Computed values

crystal & symmetry & theory & remark & result \\
\hline
YRhCoP2 & I-4m2 & PBEsol+DMFT & not the ground state & max. long-lived d moment (PM state) 0.520 μB; maximum short-time (τ = 0) d-shell moment 1.440 μB; mass enhancement m*/m 1.687 \\
Fe4As3PTe4 & P1 & DFT (PBEsol) & - & ΔH$_f$ -0.4 eV atom⁻¹ \\
SnMg$_2$SiAs$_4$ & I$\bar{4}$ & DFT (PBEsol) & without LO-TO splitting & maximum zone-center phonon frequency (no LO-TO splitting) 377 cm-1 \\
Rb2NaRhI6 & P-3m1 & DFT (PBEsol) & - & average high-frequency dielectric constant 4.154; direction-averaged n(0) 2.038 \\